Computed values

crystal	symmetry	system	theory	result	experimental value
orthorhombic perovskite TiBaO3	-	+0.75% (010) biaxial strain	PBEsol	calculated bandgap 2.1 eV	TiBaO3 (P4mm): band gap = 3.3 eV (n-type)
hexagonal Co6ZrGe3Si3	P-6m2, hexagonal	at 6 GPa	PBEsol	cell volume per atom 12 Å³/atom	-
bcc Fe	-	-	rev-vdW-DF2	bulk modulus B 208 GPa	bulk modulus = 172 GPa (polycrystal, 298 K)
hexagonal AlGaIn2O6	P-6m2, hexagonal	-	PBEsol	cell volume per atom 11 Å³/atom	-